Computed values

When Cd4As3P5 (P1) is calculated with HSE06, the energy of mixing from CdP2 and CdAs2 in the Pna21 structure is 20.85 meV/atom.